Calculated properties

LiBPbO₄ [No. 82], same cell size and shape as LiBGeO₄ by PET-OMat-S (machine-learned potential) => frequency of the lowest Γ-point optical mode (negative values denote imaginary frequencies) 146.6 1/cm
alpha-CsHF₂ [No. 140] by PBEsol => frequency of the lowest Γ-point optical mode (negative values denote imaginary frequencies) 49.09 1/cm